DFT results

When the gas-phase ion-pair formation e⁻ + MeC≡CMe → CH3CC⁻ + CH3⁺ + e⁻ (parent molecule: 2-butyne) is calculated with r2SCAN-D4//ωB97X-D3(BJ) (remark: not checked against measurements), the E_th (thermochemical, 0 K) is 12.67 eV.
We ran rev-vdW-DF2 on solid Mg(tmeda)(hfac)2 (2 formula units per primitive cell of the C2/c molecular crystal) and found that its mean Mg–O bond distance is 2.064 Å, its mean Mg–N bond distance is 2.235 Å, its intermolecular d_min(F···H) is 2.47 Å, its intermolecular d_min(F···F) is 2.76 Å and its intermolecular d_min(F···C) is 3.18 Å.
When a Ge-site vacancy (V_Ge) in tetragonal GeO2 (charge -2, spin 1, about Ci symmetry, nucleus: Ge with 6 O at 1.74 to 1.96 Å, 1.9 Å from the atom with the most spin, mean of 2 alike) is calculated with PBEsol on HSE06 geometries (remark: the isotropic part lacks core polarization), the isotropic component of the germanium-73 hyperfine tensor is 6.04 MHz and the ⁷³Ge dipolar hyperfine constant T (A∥ = a_iso + 2T) is 0.11 MHz.
When the gas-phase protolysis Zn(CH3)2 + HI → Zn(CH3)I + CH4 is calculated with transition-state theory with Eckart tunneling on r2SCAN-D4//ωB97X-D3(BJ) (remark: the same calculation in ωB97M-V missed its lab check on rates), the log₁₀ of the second-order rate constant (cm³ molecule⁻¹ s⁻¹) in the infinite-pressure limit at 100 °C is -14.2, the log₁₀ of the second-order rate constant (cm³ molecule⁻¹ s⁻¹) in the infinite-pressure limit at 200 °C is -13.8, the log₁₀ of the second-order rate constant (cm³ molecule⁻¹ s⁻¹) in the infinite-pressure limit at 300 °C is -13.6 and the log₁₀ of the second-order rate constant (cm³ molecule⁻¹ s⁻¹) in the infinite-pressure limit at 400 °C is -13.4.
We ran RPBE ΔSCF on r2SCAN+rVV10 geometries on a surface Ir atom (bonded to 9 Ir, and to Co of the adsorbate; 1.2 Å below the adsorbate-free surface's top heavy atom; one of 2 alike) beside intact adsorbed CoCp(CO)2 on Ir(111) with one fcc-bound O atom per four top-layer Ir atoms (2×2 periodicity) (adsorbate coverage of 0.98 per nm²) (remark: its lab check passed, but had no case like this; partly dissociated, with a bond stretched by over 18%; at best metastable, as a reacted form is lower; a bond of the surface opens) and found that its Fermi-referenced Ir 4f7/2 XPS binding energy calibrated to a single measured peak is 60.50 eV and its ΔBE(Ir 4f7/2) vs. the substrate peak is -0.31 eV.
When the reaction GaCl3(PMe3)* + 3 H* (on O) → Ga vacancy holding 3 H + GaCl3(PMe3)(g) at a top Ga atom (originally bonded to 3 O) on bare β-Ga2O3(010) (1.37 nm² cell) is calculated with rev-vdW-DF2//r2SCAN+rVV10 (remark: not checked against measurements; a state may be metastable; the surface is metastable, as it has a lower form), the desorption energy (E_des) of the etch product is 2.68 eV.
When the Al vacancy on Al/Lu-terminated C15 Al2Lu(110) (without reconstruction, thermodynamically most stable termination) is calculated with DFT-r2SCAN (remark: not checked against measurements; its lowest form is Al vacancy plus Al on Lu's site plus Lu on Al's site; uses lower magnetic states in which it wasn't relaxed; a lower electronic state may exist; this ideal face wouldn't be stable in equilibrium), the Vineyard attempt frequency along [-110] is 6.1 THz and the size of the imaginary frequency along the reaction coordinate at the transition state, migration along [-110] is 3.9 THz.
When the reaction CH3NC(CH3)NCH* + O* → CH3NC(CH3)NC* + OH* on Ru(0001) is calculated with harmonic transition-state theory on rev-vdW-DF2 (remark: this method missed its lab check on barriers), the log₁₀(k_1/s⁻¹), forward step, per site with θ = 1 for each adsorbed reactant, T = 200 °C is -3.8, the log₁₀(k_1/s⁻¹), forward step, per site with θ = 1 for each adsorbed reactant, T = 300 °C is -0.8, the log₁₀(k_1/s⁻¹), forward step, per site with θ = 1 for each adsorbed reactant, T = 400 °C is 1.4 and the log10 of the reverse reaction rate per site in s⁻¹ at unit coverages and 300 °C is 4.5.
When interstitial H near the interface of amorphous SiO2 on amorphous InGaZnO4 (1.0 Å into the amorphous InGaZnO4 from interface 1, bonded to 1 O at charge +1, bonded to 2 Ga at charge -1) is calculated with DFT-HSE06 (remark: one site in one model), the total spin magnetisation in charge state -1 is 0.00 μB, the nearest-neighbor distance of the H atom, to Ga, charge state -1 is 1.661 Å and the partial charge of the hydrogen atom from intrinsic atomic orbitals, charge state -1 is -0.20 e.
When gaseous GeCl2⁺ (doublet, cation of: germanium dichloride) is calculated with ωB97X-D3(BJ), the Ge–Cl interatomic distance (central atom to ligand) is 2.066 Å and the chlorine–germanium–chlorine angle is 120 °.
We ran r2SCAN+rVV10//rev-vdW-DF2 on the reaction NiCl2(g) + SiH3Cl(g) → NiSi(s) + Cl2(g) + H2(g) + HCl(g) (remark: this method missed its lab check, putting depositions too far uphill) and found that its electronic energy change of the reaction, ΔE is 0.49 eV, its ΔG_rxn (200 °C, each gas at 1 bar) is 0.15 eV, its ΔG_rxn (300 °C, each gas at 1 bar) is 0.09 eV and its ΔG_rxn (400 °C, each gas at 1 bar) is 0.03 eV.
When one impact of a neutral 25 eV He atom on clean (100)-oriented tungsten surface (projectile launched perpendicular to the surface, aimed to miss top-layer tungsten by 0.81 Å and tungsten 1.5 Å deep by 1.67 Å, 0 K substrate, depths taken from the highest host atom, negative above it) is calculated with r2SCAN molecular dynamics (remark: one trajectory, not a mean), the projectile kinetic energy at 12.5 fs is 20.84 eV, the projectile kinetic energy at 14.6 fs is 19.05 eV, the projectile kinetic energy at 22.4 fs is 11.49 eV, the projectile kinetic energy at 27.5 fs is 0.29 eV, the projectile kinetic energy at 30.2 fs is 8.65 eV and the projectile kinetic energy at 41.2 fs is 16.45 eV.